Simulation summary

ZrMnBa2O6 (Fm-3m, No. 225) / r2SCAN+U / B/G 1.53 / longitudinal sound velocity 6.99 km s⁻¹ / transverse elastic wave velocity vt 4.13 km s⁻¹ / Debye-averaged speed of sound 4.58 km s⁻¹ / Debye temperature 577 K / minimum lattice thermal conductivity κ_min 1.5 W/(m·K)